Simulation summary

Within ωB97M-V/SMD//B3LYP-D4, the aqueous cleavage of the Si-O bond of Si(OH)2-O in the ring Si(OH)2O(SiH2O)3 (a cluster model of SiO2) by water (helped by H3PO4) (explicit solvation by 3 further H2O, 1 mol dm⁻³ etchant, associative mechanism as an alternative to the lowest route found) (remark: this method missed its lab check) is found to have an effective activation Gibbs energy at 25 °C (maximum rise above the lowest preceding minimum, reactants included) of 93.9 kJ mol⁻¹.

Ru(CH2C(CH)CH2)(CO)3 adsorbed on Ru(0001) precovered with 12.6 O per nm² (1.59 nm² of surface per periodic cell) was studied in optB88-vdW//rev-vdW-DF2 (remark: the same calculation in rev-vdW-DF2 missed its lab check on clean surfaces; a ligand is bound by another atom than usual), where its change in adsorbate binding energy from the clean surface (positive = weakened, negative = strengthened) equals 3.95 eV.

Within transition-state theory on rev-vdW-DF2//r2SCAN+rVV10, the reaction O-[C3H9Si]* + HfCp2Me2 → O-Hf(C5H5)2Me* + [C3H9Si]Me (HfCp2Me2 = bis(cyclopentadienyl)dimethylhafnium) at a full inhibitor layer of (dimethylamino)trimethylsilane (bound by SiMe3(NMe2) + H* → SiC3H9* + C2H7N; 2.5 per nm²) on amorphous HfO₂ with 6.7 OH per 100 Å² of surface (1.19 nm² slab cell, gas phase at 10 Pa) (remark: not checked against measurements; from a constrained structure, not a true saddle; one patch of a glass that a learned potential made; the final products' energy is unknown; with estimated vibrations) is found to have a lg(r_net / s⁻¹) per site, competing pathways excluded, T = 150 °C of -40.7, a lg(r_net / s⁻¹) per site, competing pathways excluded, T = 250 °C of -33.4 and a lg(r_net / s⁻¹) per site, competing pathways excluded, T = 350 °C of -28.5.

Within transition-state theory on rev-vdW-DF2//r2SCAN+rVV10, the reaction N-H* + Hf(NEtMe)4 → N-Hf(NEtMe)3* + HNEtMe (Hf(NEtMe)4 = tetrakis(ethylmethylamido)hafnium) at a full inhibitor layer of acetic acid (bound by AcOH + NH2* → C2H3O2* + NH3; 4.3 per nm²) on amorphous Si₃N₄ surface with 4.3 NH₂ nm⁻² and 4.3 NH nm⁻² (1.16 nm² slab cell, gas phase at 10 Pa) (remark: not checked against measurements; crowded by its periodic images; its edge-sharing tetrahedra may be unusually reactive; one patch of a glass that a learned potential made; the slab has a lower form; with estimated vibrations) is found to have an Arrhenius activation energy referenced to the adsorbed state at 250 °C of 2.09 eV and a log10(k/s⁻¹) from the adsorbed state at 250 °C of -10.2.

Within r2SCAN+rVV10, the ligand transfer O* + MoF6 → O-MoF5* + F*, which hands F to a top Zn atom (originally bonded to 3 O) on clean wurtzite ZnO(101̄0) surface (simulation cell with a 1.34 nm² cross-section parallel to the surface) (remark: not checked against measurements; a higher saddle may lie on the way; the saddle may be that of another motion) is found to have an intrinsic barrier from the adsorbed state of 0.36 eV, an apparent activation barrier relative to the separated reactants of -2.02 eV and an activation barrier in the reverse direction of 0.06 eV.

Within transition-state theory on RPBE//r2SCAN+rVV10, the reaction O-HfCl3* + H2Se → O-HfCl2(SeH)* + HCl (co-reactant's ligand exchange; following O-H* + HfCl4 → O-HfCl3* + HCl; the grafted Hf is bonded to one O and one OH of the surface) on α-cristobalite SiO2(101) with 4.9 single silanols per nm² (1.63 nm² cell) (remark: r2SCAN+rVV10 missed its lab check on barriers; a lower path may exist; the products lie above the transition state) is found to have a log10 of the rate in s⁻¹ per unoccupied site for gas-phase reactant at 1 Torr crossing the barrier at 100 °C of -10.9, a log10 of the rate in s⁻¹ per unoccupied site for gas-phase reactant at 1 Torr crossing the barrier at 200 °C of -8.3, a log10 of the rate in s⁻¹ per unoccupied site for gas-phase reactant at 1 Torr crossing the barrier at 300 °C of -6.6 and a log10 of the rate in s⁻¹ per unoccupied site for gas-phase reactant at 1 Torr crossing the barrier at 400 °C of -5.4.

Within r2SCAN+rVV10, orthorhombic Pca2_1 ZrO₂ with La and Gd on 6.25% and 6.25% of the cation sites and compensating V_O on 3.12% of the O sites (stress-free, one Zr₂₈La₂Gd₂O₆₂ SQS, monodomain, 1 = long axis, 3 = polarization direction with fluorite as the nonpolar reference) (remark: not checked against measurements; the polar phase is strongly distorted; uncertain, as one strain is very soft) is found to have a d31 piezoelectric coefficient of 16.3 pm/V, a d32 piezoelectric coefficient of -9.0 pm/V, a d15 piezoelectric coefficient of 11.8 pm/V and a d24 piezoelectric coefficient of 29.7 pm/V.

An O atom (bonded to 3 Ga; 3.39 Å from the defect) at an O vacancy holding one H (charge +1; as H on metal; the missing O was bonded to 3 Ga; nearest metals Ga at 1.7 Å, Ga at 1.9 Å, Ga at 2.5 Å, Ga at 3.1 Å and Ga at 3.5 Å) in amorphous Ga2O3 was studied in r²SCAN (remark: such values missed their lab check; a learned potential made the glass), where its ¹⁷O NMR quadrupolar coupling parameter C_Q equals 5.77 MHz and its EFG asymmetry parameter η equals 0.44.

A Cl atom (bonded to Zr, and to Al of the surface) of intact adsorbed ZrCl4 on amorphous Al₂O₃ surface at a coverage of 7.2 F atoms per nm² (surface coverage 0.90 nm⁻²) was studied in PBEsol ΔSCF on r2SCAN+rVV10 geometries (remark: its lab check passed, but had no case like this; one small patch, and a learned potential made the glass; the surface is metastable, as it has a lower form; a bond of the surface opens), where its binding energy Eb of the chlorine 2p3/2 level with respect to the vacuum level of the surface without adsorbates (calibrated to one measured line) equals 205.55 eV.

the gas-phase ion-pair formation e⁻ + CH2NMe2 → CH3N(CH)CH3⁺ + H⁻ + e⁻ (parent molecule: dimethylaminomethyl radical) was studied in PBE0-D3(BJ)//ωB97X-D3(BJ) (remark: not checked against measurements), where its 0 K thermochemical limit for the reaction equals 9.87 eV.

Si₂H₆* → SiH₃SiH₂* + H* on Mo(110) precovered with 2.9 (CH₃)₃CN/nm² (1.75 nm² of surface per periodic cell) was studied in harmonic transition-state theory on optB88-vdW//rev-vdW-DF2 (remark: the same calculation in rev-vdW-DF2 missed its lab check on clean surfaces' barriers; the saddle is mainly another motion than the bond's breaking), where its log10 of the reactive sticking coefficient at 300 °C, neglecting site blocking by the layer equals -2.5.

Hf(NMe2)4 adsorbed on AlN(0001), with NH2 on three in four of the top Al atoms and NH3 on the rest (molecularly adsorbed at 1.00 per nm²) was studied in HSE06-D3//r2SCAN+rVV10 (remark: not checked against measurements; the slab has an unscreened polarization field), where its binding energy to the surface (negative if bound) equals -0.81 eV.